InZnTi4N2 in P-6m2; DFT (r2SCAN); colour CIELAB (L*) 77; colour CIELAB (a*) -4; colour CIELAB (b*) 1; colour CIELAB (C*) 4
SrRb6Cl8 in Fm-3m; r²SCAN+rVV10 shifted to the HSE06 gap; refractive index at long wavelengths 1.52; electronic permittivity 2.32; refractive index at 589 nm 1.54; Abbe number 50; onset of direct absorption at 1 per μm 6.45 eV; theoretical onset above band gap 0.01 eV
Pd3Nb2 in I4/mmm; DFT (r2SCAN); states at the Fermi level per eV per atom of its element (Nb 4d) 0.90; states at the Fermi level per eV per atom of its element (Pd 4d) 0.31
ZrMnTlF7 in Cmcm; r²SCAN+U; largest spin moment within a sphere 4.30 μB